DFT results

* hexagonal C1 In1 O1 Y1 (space group P63mc): MACE-MPA-0+D3(BJ) (machine-learned potential) elastic constant C44 40.66 GPa, ν_VRH 0.302, aggregate compressional wave velocity VP 5.575 km/s, polycrystalline shear wave velocity 2.969 km/s, θD from elastic constants 391.1 K
* trigonal C1 Ti1 V1 (space group P-3m1), 2 + 2 superlattice: PET-MAD-S 1.6 (machine-learned potential) elastic constant C44 20.68 GPa, ν_VRH 0.335, aggregate compressional wave velocity VP 6.809 km/s, polycrystalline shear wave velocity 3.395 km/s, θD from elastic constants 497.0 K
* ScTiCu4In2 (space group P4/mmm): PET-OMat-S (machine-learned potential) elastic constant C44 73.09 GPa, ν_VRH 0.308, aggregate compressional wave velocity VP 4.657 km/s, polycrystalline shear wave velocity 2.453 km/s, θD from elastic constants 325.2 K
* tetragonal Ni1 Sc2 Zn1 (space group P4/mmm): MACE-MPA-0 (machine-learned potential) elastic constant C44 48.74 GPa, ν_VRH 0.267, aggregate compressional wave velocity VP 5.220 km/s, polycrystalline shear wave velocity 2.942 km/s, θD from elastic constants 377.0 K